Crystal  Case  Method  Remark  Ea(molecular desorption, 250 °C) in the Arrhenius rate law [eV]  lg(k_des/s⁻¹), molecular desorption, T = 150 °C  lg(k_des/s⁻¹), molecular desorption, T = 250 °C  lg(k_des/s⁻¹), molecular desorption, T = 350 °C  lg(k_des/s⁻¹), molecular desorption, T = 450 °C
model SiOCH: methylated a-SiO2, 2.8 Si-CH3 nm⁻², 1.4 OH nm⁻²  HCOOH adsorbed, surface cell area 1.45 nm²  transition-state theory on ωB97M-V//r2SCAN+rVV10  not checked against measurements; one patch of a glass that a learned potential made; the slab may have a lower form  0.66  8.7  10.2  11.2  11.9